{"compound": "scandium trialuminide (Al3Sc)", "space_group": "Pm-3m, #221", "system": "Mo atom occupying an Al lattice site", "method": "r2SCAN", "remark": "not checked against measurements", "formation energy relative to the most stable Mo site in the extreme Al-rich limit, where a native defect has zero formation energy [eV]": 1.76, "formation energy relative to the most stable Mo site in the extreme Sc-rich limit, where a native defect has zero formation energy [eV]": 0.00, "formation energy relative to the most stable Mo site, at the midpoint of the chemical potential range [eV]": 0.03}